First-principles data

PBEsol gives a nanosheet of chromic iodide (CrI3) a mean nearest-neighbour distance of 2.690 Å, a distance between the outermost atomic planes of 3.082 Å, an a-axis length of 6.821 Å and an average I-site bond length (2 nearest neighbors) of 2.690 Å.
PBE predicts that V2NbTa2C5 [Cm] (+2.4% shear strain between [100] and [010]) has a mean nearest-neighbour distance of 2.114 Å, a shortest Ta–X distance (X in the first shell) of 2.102 Å and a maximum first-shell bond length around tantalum of 2.316 Å.
PBEsol predicts that PdTe2 [P-3m1] (+2.25% shear strain between [1-100] and [0001]) has a mean nearest-neighbour distance of 2.688 Å, a shortest Te–X distance (X in the first shell) of 2.688 Å and a maximum first-shell bond length around tellurium of 2.702 Å.
rev-vdW-DF2 predicts that TaMoSe4 [P-6m2] (ε_biax = +2.4% in the (0001) plane, all other strains zero) has a mean nearest-neighbour distance of 2.592 Å, a shortest Se–X distance (X in the first shell) of 2.575 Å and a maximum first-shell bond length around selenium of 2.610 Å.
PBEsol gives TiZrCu [I4mm] (lattice parameters set to HfZrCu values) a mean nearest-neighbour distance of 2.786 Å and an average Ti-site bond length (13 nearest neighbors) of 2.996 Å.
PBE gives beta-lutetium disilicate (lattice parameters set to Sc2Si2O7 values) a mean nearest-neighbour distance of 1.708 Å and an average Lu-site bond length (6 nearest neighbors) of 2.169 Å.
PBE+D3(BJ) predicts that PbHgSe2 [R3m] (lattice parameters set to PbHgTe2 values) has a mean nearest-neighbour distance of 2.797 Å and an average Se-site bond length (3 nearest neighbors) of 2.797 Å.
PBE gives AuAg9In2 [Cmmm] ([001], [010] shear strain component = +3.38%) a mean nearest-neighbour distance of 2.929 Å, a shortest Ag–X distance (X in the first shell) of 2.909 Å and a maximum first-shell bond length around silver of 3.045 Å.
LDA predicts that Mn2FePd3 [Cmmm] (+5.4% shear strain between [100] and [001]) has a mean nearest-neighbour distance of 2.555 Å and a shortest Fe–X distance (X in the first shell) of 2.555 Å.
PBEsol gives SrPdO2 [P4/mmm] (lattice parameters set to BaPdO2 values) a mean nearest-neighbour distance of 2.224 Å and an average Sr-site bond length (8 nearest neighbors) of 2.778 Å.
r2SCAN predicts that Nb2CSb [P63/mmc] (lattice parameters set to Nb2CAs values) has a mean nearest-neighbour distance of 2.326 Å and an average Sb-site bond length (6 nearest neighbors) of 2.733 Å.
PBEsol gives PbSnSeTe [R3m] (lattice parameters set to CdSnSeTe values) a mean nearest-neighbour distance of 2.935 Å and an average Pb-site bond length (6 nearest neighbors) of 3.024 Å.
PBE predicts that In3AuSn [Cm] (lattice parameters set to In3CuSn values) has a mean nearest-neighbour distance of 3.010 Å and an average Au-site bond length (6 nearest neighbors) of 2.859 Å.
PBEsol gives BC2O [Pmm2] (lattice parameters set to BC2N values) a mean nearest-neighbour distance of 1.441 Å and an average O-site bond length (4 nearest neighbors) of 1.665 Å.
PBEsol predicts that barium titanium trisulfide (BaTiS3) [P3m1] (lattice parameters set to BaHfS3 values) has a mean nearest-neighbour distance of 2.603 Å and an average Ti-site bond length (7 nearest neighbors) of 2.644 Å.
PBE predicts that GeSiO4 [P21] (lattice parameters set to SnSiO4 values) has a mean nearest-neighbour distance of 1.679 Å and an average Ge-site bond length (4 nearest neighbors) of 1.765 Å.